MnCu<sub>4</sub>S<sub>5</sub> [I-4], -1% isotropic strain within the (001) plane
functional: DFT (PBEsol)
average DOS within approximately ±0.2 eV of the Fermi level: 0.439 states/eV per atom
spin polarisation near the Fermi level: 41.06 %
maximum atom-resolved spin moment: 1.543 μB
total energy per atom referenced to zero strain: 0.914 meV atom⁻¹
mean in-plane stress σ<sub>∥</sub> (positive = tensile): -0.795 GPa

Cr<sub>2</sub>Ir [C2/m]
functional: v2-sregTM
average DOS within approximately ±0.2 eV of the Fermi level: 0.931 states/eV per atom